DFT results

## Cs₂Hg₃Br₈ (Cm)
r2SCAN+rVV10 results
number of 5p electrons per cesium atom in filled states: 6.0
Cs 5p-band center vs. VBM (occupied states): -6.61 eV
number of 5d electrons per mercury atom in filled states: 10
Hg 5d-band center vs. VBM (occupied states): -5.59 eV
number of 4p electrons per bromine atom in filled states: 5.6
Br 4p-band center vs. VBM (occupied states): -1.24 eV

## HfRuGa2 (P21/m)
DFT (r2SCAN) results
EFG Vzz (Hf): 18.2 ×10²¹ V/m²
(Vxx − Vyy)/Vzz at the Hf site: 0.98
Hf quadrupolar coupling constant CQ (absolute value): 1480 MHz
position of the highest-frequency peak in the hafnium NQR spectrum: 284 MHz
EFG Vzz (Ru): 5.80 ×10²¹ V/m²
(Vxx − Vyy)/Vzz at the Ru site: 0.21

## ScTeSe (Cmcm)
r2SCAN+rVV10 results
number of 3d electrons per scandium atom in filled states: 1.7
number of 5s electrons per tellurium atom in filled states: 1.8
mean energy of the filled tellurium 5s states measured from the Fermi level: -11.45 eV
number of 5p electrons per tellurium atom in filled states: 4.3
mean energy of the filled tellurium 5p states measured from the Fermi level: -3.05 eV
number of 4p electrons per selenium atom in filled states: 4.8

## YbCuGe (P6₃/mmc)
DFT (r2SCAN) results
slope of ln(magnetic moment) vs. ln(volume): -0.97
bulk modulus −V(∂P/∂V): 60.0 GPa

## Rb₂Li₁₄Pb₃O₁₄ (Immm)
DFT (r2SCAN) results
E(VB) − E(VB−1): 0.00 eV

## Na₂Cm₂Ti₃O₁₀ (I4/mmm)
r2SCAN shifted to the HSE06 gap results
n∞: 2.14
electronic dielectric constant: 4.59
real refractive index (589 nm): 2.20
long-wavelength birefringence: 0.030
birefringence (λ = 589 nm): 0.026
reciprocal dispersive power: 26

## Ti₅Cr₇ (P3̄m1)
DFT (r2SCAN) results
magnetic moment: 0.00 μB/atom

## Zr₄FeSi (P4/mcc)
DFT (r2SCAN) results
worst-axis ρ0λ: 37.3 ×10⁻¹⁶ Ω m²
spin polarization of the current: 8 %

## MgNbMn₄ (F4̄3m)
DFT (r2SCAN) results
N(EF): 0.58 per eV per atom

## Mg₃In₂Sn (Cmmm)
DFT (r2SCAN) results
imaginary part of the dielectric constant due to interband transitions at 3 eV: 7.8
imaginary part of the dielectric constant due to interband transitions at 5 eV: 1.3

## Cs₂NpF₇ (C2/c)
r2SCAN+U results
shortest Np–F bond length: 2.11 Å
shortest Cs–F bond length: 2.95 Å

## Ca₂CuGe₃ (P6/mmm)
DFT (r2SCAN) results
worst-axis ρ0λ: 40.3 ×10⁻¹⁶ Ω m²

## PtBi3 (Im-3)
r2SCAN+rVV10 results
imaginary part of the dielectric constant due to interband transitions at 0.5 eV: 70
imaginary part of the dielectric constant due to interband transitions at 0.75 eV: 41
imaginary part of the dielectric constant due to interband transitions at 1 eV: 30
imaginary part of the dielectric constant due to interband transitions at 1.25 eV: 39
imaginary part of the dielectric constant due to interband transitions at 1.5 eV: 37
imaginary part of the dielectric constant due to interband transitions at 2 eV: 22

## C13H10N2O3 (P-1)
r2SCAN+rVV10 results
number of 2p electrons per nitrogen atom in filled states: 2.8
N 2p-band center vs. VBM (occupied states): -6.74 eV

## TmVO3 (Pnma)
r2SCAN+U results
heat of formation: -3.34 eV per atom

## C₁₀H₁₆Cl₃N₅Os (C2/c)
hybrid DFT (HSE06) results
calculated min. direct gap: 3.29 eV
calculated Eg^SOC: 3.19 eV
calculated lowest direct energy gap with spin–orbit effects: 3.19 eV

## Ca₂LaCu₂Zn₂Si₄ (Immm)
DFT (r2SCAN) results
atomic volume: 19.3 A^3/atom

## NaAg(NO₂)₂ (Fdd2)
DFT (r2SCAN) results
mean Bader charge on sodium atoms: 0.90 e
mean Bader charge on silver atoms: 0.70 e
mean Bader charge on nitrogen atoms: 0.48 e
mean Bader charge on oxygen atoms: -0.64 e

## K₃ScNb₂O₈ (P3̄m1)
DFT (r2SCAN) results
me* in the ab plane: 0.99 m0
conduction-band effective mass along c: 2.4 m0

## NdRhSi₃ (I4mm)
DFT (r2SCAN) results
stiffness matrix element C11: 203 GPa
stiffness matrix element C12: 81.0 GPa
stiffness matrix element C13: 86.7 GPa
stiffness matrix element C33: 224 GPa
stiffness matrix element C44: 68.6 GPa
stiffness matrix element C66: 57.4 GPa

## Ba3SrCa2Mo2O12 (P-4m2)
DFT (r2SCAN) results
number of 5p electrons per barium atom in filled states: 5.9
Ba 5p-band center vs. VBM (occupied states): -10.83 eV
number of 4d electrons per molybdenum atom in filled states: 3.3
Mo 4d-band center vs. VBM (occupied states): -3.98 eV
number of 2p electrons per oxygen atom in filled states: 5.1
O 2p-band center vs. VBM (occupied states): -1.80 eV

## YMn₂AlC (Cmcm)
DFT (r2SCAN) results
worst-axis ρ0λ: 73.7 ×10⁻¹⁶ Ω m²

## Ag₃AsSe₄ (I4̄2m)
r2SCAN+rVV10 results
number of 4d electrons per silver atom in filled states: 9.8
mean energy of the filled silver 4d states measured from the Fermi level: -3.63 eV
number of 4s electrons per arsenic atom in filled states: 1.6
mean energy of the filled arsenic 4s states measured from the Fermi level: -12.73 eV
number of 4p electrons per arsenic atom in filled states: 2.8
number of 4p electrons per selenium atom in filled states: 4.6

## NaTiNbSe4 (Cm)
DFT (r2SCAN) results
EFG Vzz (Na): -0.69 ×10²¹ V/m²
(Vxx − Vyy)/Vzz at the Na site: 0.63
Na quadrupolar coupling constant CQ (absolute value): 1.73 MHz
position of the highest-frequency peak in the sodium NQR spectrum: 0.922 MHz
EFG Vzz (Ti): -2.32 ×10²¹ V/m²
(Vxx − Vyy)/Vzz at the Ti site: 0.13